DFT results

When LiZrCoPb (P4_2/mmc, No. 131) is calculated with r²SCAN, the net spin moment is 0.15 Bohr magnetons per atom.